Simulation summary

Q: What does r2SCAN give for grain-boundary Ta in fcc Cu (Σ13 symmetric tilt, plane (431), axis [-111]) (1.02 solutes per nm² of boundary) (remark: this method missed its lab check)?
A: The lowest segregation energy E_seg,min with respect to the most stable solute site in bulk Cu (negative if bound) is -0.81 eV.